DFT results

Crystal, Symmetry, Method, Remark, ω_max(Γ) [1/cm]
cubic PtAsCu6, #225, PBE, without LO-TO splitting, 225